Calculated properties

compound, space group, functional, Ti-3d N(E_F) per eV per Ti atom, C-2p N(E_F) per eV per C atom, O-2p N(E_F) per eV per O atom
monoclinic C3O2Ti6, C2/m, r²SCAN, 0.50, 0.044, 0.050